Computed values

Crystal  Space group  Case  Method  Remark  Distance from the N atom to its nearest neighbour, Al (charge -3) [Å]
rhombohedral lanthanum aluminate  R-3c  N_i defect  HSE06 hybrid DFT  the guest may have taken a host atom's site  1.88